Computed values

We ran DFT-r2SCAN on SrLa2In9 (P4/mmm, no. 123) and found that its resistivity–mean free path product along the worst axis is 14.4 ×10⁻¹⁶ Ω m².
We ran DFT-r2SCAN on TaMoRhPt (Pmmm, no. 47) and found that its B_0 is 279 GPa.
When the 99Ru Mössbauer resonance in La2Ru2Sn2N (C2/m, no. 12) is calculated with DFT-r2SCAN, the Ru Mössbauer shift δ (w.r.t. Ru metal) is -0.33 mm/s, the ruthenium nuclear quadrupole coupling e²Qq is 0.15 mm/s, the principal EFG component V_zz at the Ru site is 1.99 ×10²¹ V/m² and the asymmetry parameter η of the Ru EFG tensor is 0.21.
We ran DFT-r2SCAN on Co2FeS4 (P4122, no. 91) and found that its nearest-neighbour bond length d(Co–S) is 2.21 Å and its nearest-neighbour bond length d(Fe–S) is 2.40 Å.
We ran DFT-r2SCAN on Gd3ONTe2 (Pnma) and found that its DOS effective mass m_d* of the conduction band is 3.6 m₀, its 300 K effective density of conduction-band states N_C is 1.7e+20 per cm³, its energy difference from the first conduction band to the next with the same spin is 0.00 eV, its m_h* is 0.48 m₀, its m_dh* is 1.4 m₀ and its valence band effective density of states N_v at 300 K is 4e+19 per cm³.
When SrScGe (P4/nmm, no. 129) is calculated with DFT-r2SCAN, the plasma energy is 0.74 eV, the r.m.s. Fermi speed is 2.41 ×10⁵ m/s, the ρ_0 × λ is 237 ×10⁻¹⁶ Ω m², the minimum plasma frequency is 0.42 eV, the maximum plasma frequency is 0.85 eV and the product of bulk resistivity and mean free path (ρ_0λ) along the optimal axis is 183 ×10⁻¹⁶ Ω m².
We ran r2SCAN+rVV10 on C15H18NOP (P21, no. 4) and found that its nearest-neighbour bond length d(H–N) is 1.01 Å, its nearest-neighbour bond length d(C–H) is 1.08 Å, its nearest-neighbour bond length d(C–N) is 1.36 Å, its nearest-neighbour bond length d(C–O) is 1.36 Å, its nearest-neighbour C–C distance is 1.38 Å and its nearest-neighbour bond length d(H–P) is 1.42 Å.
When DyIr2B2 (Fddd, no. 70) is calculated with DFT-r2SCAN, the DOS at the Fermi level is 0.41 per eV per atom.
When C5H6NO3P (Pna21, no. 33) is calculated with r2SCAN+rVV10 shifted to the HSE06 gap, the optical absorption edge at 1 μm⁻¹ (direct transitions only) is 4.85 eV, the calculated blueshift of the absorption onset from the bandgap is 0.14 eV, the optical absorption edge at 10 μm⁻¹ (direct transitions only) is 5.20 eV, the absorption coefficient at 589 nm from direct transitions is 0.00 per μm and the theoretical maximum power conversion efficiency of a 0.5 μm thick solar cell from direct absorption is 0.0 %.
We ran r2SCAN+rVV10 on Ba5Sb2 (C2/c, no. 15) and found that its hole effective mass along a direction 4° from [101] is 1.0 m₀, its b-axis hole effective mass is 1.5 m₀ and its hole effective mass m_h* at 24° from [001] is 1.8 m₀.
When Fe3Ni12Ge (P4/mmm, no. 123) is calculated with DFT-r2SCAN, the electron occupation of the 4p subshell per germanium atom is 3.2 and the Ge 4p-band center vs. E_F (occupied states) is -5.03 eV.
When CsRbPtF6 (P-31c) is calculated with r2SCAN shifted to the HSE06 gap, the zero-frequency electronic refractive index is 1.50, the electronic part of the relative permittivity (ε_el) is 2.25, the real refractive index (589 nm) is 1.51, the Δn(λ → ∞) is 0.016, the optical birefringence at 589 nm is 0.017 and the Abbe no. is 56.
We ran DFT-r2SCAN on TiRhIr2 (P4/mmm, no. 123) and found that its resistivity–mean free path product along the worst axis is 8.88 ×10⁻¹⁶ Ω m².
When SrRhCu2 (Pmmn, no. 59) is calculated with DFT-r2SCAN, the ε′(633 nm) is 0.28 and the dielectric loss factor ε″ at 633 nm wavelength is 19.
When Hf4InC2Bi (P-6m2, no. 187) is calculated with DFT-r2SCAN, the small-sphere absorption in water over the 400–700 nm range is 18 μm²/μm³ and the small-sphere absorption in water over the 700–1350 nm range is 5.4 μm²/μm³.
When Tb10B2Br15 (P-1, no. 2) is calculated with r2SCAN+rVV10, the reflectivity for light of wavelength 450 nm is 16 %, the reflectivity for light of wavelength 550 nm is 22 %, the reflectivity for light of wavelength 633 nm is 22 % and the reflectivity for light of wavelength 650 nm is 22 %.
We ran DFT-r2SCAN on SrAgGa3 (Cmcm) and found that its hyperbolic window width is 0.00 eV and its mean interband ε″ (800–2500 nm) is 36.
When ordered Y3GeSe1.5S0.5 (C2/m, no. 12) is calculated with DFT-r2SCAN, the ε′(633 nm) is 4.6 and the dielectric loss factor ε″ at 633 nm wavelength is 8.3.
We ran DFT-r2SCAN on TiTaInC (P-3m1) and found that its mean interband ε″ (800–2500 nm) is 34.
When TlIn4Br5 (Immm, no. 71) is calculated with DFT-HSE06, the calculated min. direct gap is 1.72 eV, the calculated E_g (with SOC) is 1.65 eV and the calculated SOC-corrected minimum direct gap is 1.65 eV.
When Mg6NiCu5 (Immm, no. 71) is calculated with DFT-r2SCAN, the nearest-neighbour bond length d(Mg–Ni) is 2.65 Å and the nearest-neighbour bond length d(Mg–Cu) is 2.67 Å.
We ran DFT-r2SCAN on LiSr2Be(B2O5)(BO3) (P21/c, no. 14) and found that its electron occupation of the 2p subshell per boron atom is 1.1, its barycentre of the filled part of the B 2p band referenced to the valence band edge E_v is -4.14 eV, its electron occupation of the 2p subshell per oxygen atom is 5.0 and its barycentre of the filled part of the O 2p band referenced to the valence band edge E_v is -2.46 eV.
When K3Li2IO6 (C2/m, no. 12) is calculated with DFT-HSE06, the calculated min. direct gap is 4.04 eV, the calculated E_g (with SOC) is 3.93 eV and the calculated SOC-corrected minimum direct gap is 4.05 eV.
When Na2CuSb2 (C2/m, no. 12) is calculated with r2SCAN+rVV10, the perceptual lightness L* is 66, the CIELAB a* (+ red, − green) is 5, the CIELAB yellow-blue coordinate b* is -6 and the chroma (C*_ab) is 8.